First-principles data

| Formula | Symmetry | System | Functional | Remark | Result |
|---|---|---|---|---|---|
| AlNTi2 | P63/mmc | Ge(i) diffusion | DFT (r2SCAN) | - | Bader charge on Ge in the most stable configuration -2.59 e; magnetic moment of the germanium atom in the minimum-energy configuration 0 Bohr magnetons; relaxation volume Ω_rel of the lowest-energy state 10.7 Å3; shortest Ge-Al distance in the lowest-energy state 2.32 angstrom; shortest Ge-Ti distance in the lowest-energy state 2.75 angstrom |
| an extra Ge atom in amorphous La2O3 | - | charge +4, mean over cells' lowest sites | DFT (r2SCAN) | a learned potential made the glass | Bader effective charge of Ge, positive for electron loss 2.38 e; net spin magnetization 0.0 Bohr magnetons |
| Ge on Ru's site in amorphous Ru80P20 | - | mean over sites | DFT (r2SCAN) | a learned potential made the glass | Bader effective charge of Ge, positive for electron loss 0.29 e; atomic volume of Ge from Bader analysis 12.9 Å3; Ge magnetic moment 0 Bohr magnetons; shortest interatomic distance from Ge 2.49 angstrom |
| bare (100)-oriented germanium surface with asymmetric dimers in a primitive (2×2) pattern | - | surface Ge atom (bonded to 3 Ge, and to N of the adsorbate; 0.5 Å below the adsorbate-free surface's top heavy atom) beside the adsorbed product of the step NH3 → NH2* + H* (NH3 dissociates at a bond to H), coverage 0.78 per nm² | r2SCAN on r2SCAN+rVV10 geometries | the product may have lower forms | ground-state QTAIM charge of Ge 0.57 e; final-state partial charge on Ge from Bader analysis, including the charge of the core hole 0.32 e |
| zinc-blende Si0.5Ge0.5 | - | Au at the Si position, an ordered alloy, charge -1, atom: Ge with 3 Si at 2.35 to 2.39 Å and 1 Au at 2.44 Å, 2.4 Å from the defect | DFT (r2SCAN) | the ground state's spin is unsure | Ge Bader charge q (ground state) -0.14 e; Bader charge difference Δq of Ge (defective minus pristine crystal) 0.21 e |
| molybdenum mononitride (MoN) | Pnma | vacancy-assisted Ge migration, on Mo's site, paired with a vacancy of Mo, axes b < c < a | DFT (r2SCAN) | a structure wasn't relaxed in its final electronic state | Bader charge on Ge in the most stable configuration 1.62 e; magnetic moment of the germanium atom in the minimum-energy configuration 0 Bohr magnetons; relaxation volume Ω_rel of the lowest-energy state -2.3 Å3; shortest Ge-N distance in the lowest-energy state 1.83 angstrom |
| molybdenum monocarbide (MoC) | P-6m2 | vacancy-assisted Ge migration, on C's site, paired with a vacancy of C | DFT (r2SCAN) | - | Bader charge on Ge in the most stable configuration -0.37 e; magnetic moment of the germanium atom in the minimum-energy configuration 0 Bohr magnetons; relaxation volume Ω_rel of the lowest-energy state 11.0 Å3; shortest Ge-Mo distance in the lowest-energy state 2.33 angstrom; shortest Ge-C distance in the lowest-energy state 2.83 angstrom |
| excess Ge atom in non-crystalline Si2N2O | - | charge 0, mean over cells | DFT (r2SCAN) | a learned potential made the glass | atoms-in-molecules charge of Ge at the migration TS 0.90 e; total magnetisation at the diffusion saddle point 0.0 Bohr magnetons; closest-atom distance from Ge in the transition-state configuration for migration 1.94 angstrom; elastic strain energy of the glass network at the migration transition state 4.78 eV |
| tungsten (W) | Pm-3n | vacancy-assisted Ge migration, on W's site, paired with a vacancy of W | DFT (r2SCAN) | - | q_Bader(Ge) at the transition state -0.52 e; Ge magnetic moment at the saddle point 0 Bohr magnetons; defect relaxation volume in the saddle-point configuration -7.7 Å3; minimum Ge-W distance at the transition state 2.52 angstrom |
| excess Ge atom in non-crystalline AlN | - | charge +4, mean over cells' lowest sites | DFT (r2SCAN) | a learned potential made the glass | Bader effective charge of Ge, positive for electron loss 2.01 e; net spin magnetization 0.0 Bohr magnetons |